Computed values

Task: estimate the RPBE on rescaled rev-vdW-DF2 geometries result for a layer of atomically adsorbed F on the Si-terminated ZrSi2(021) face (axes c < a < b, 4.9 F atoms/nm²) (remark: the same calculation in rev-vdW-DF2 missed its lab check on pure metals).
Answer: layer adsorption energy per F atom, referenced to HF(g) minus ½ H2(g), exothermic negative -1.08 eV